compound & symmetry & system & theory & result \\
\hline
MnP-type NiSi & - & (0 0 1) surface, 11.3 Å slab & DFT-PBE & surface energy per unit area 1.88 J/m² \\
In₃AlO₆ & R3, #146 & - & PBE+D3 & electron effective mass m* 0.19 m_e \\